DFT results

[B3LYP] hexagonal chromium monohydride (space group P6_3/mmc, no. 194): bulk modulus B_0 = 85 GPa; vs experiment: bulk modulus = 248 GPa (298 K, DAC XRD compression)
[optB88-vdW, Reuss's bound, as under hydrostatic pressure] Cd2SiO4 (space group Fddd): bulk modulus B_0 = 113 GPa; vs experiment: bulk modulus = 119.5 GPa (thenardite structure, high-pressure structure refinement)